First-principles data

Task: estimate the r2SCAN on HSE06 geometries result for a nearest-neighbor Ca_Y–V_O pair in bixbyite yttrium sesquioxide (charge 0, spin 1/2, on the Y site with 6 O at a mean 2.28 Å, about C1 symmetry, nucleus: Y with 5 O at 2.17 to 2.31 Å, 3.71 Å from the atom with the most spin).
Answer: net spin on the atom (in its Voronoi cell) 0.128 electrons